At the DFT (LDA) level, tetragonal Sr2SnAgN [P4/mmm, tetragonal] shows a mean density of states in a window of roughly ±0.2 eV centred on EF of 0.508 states/eV per atom.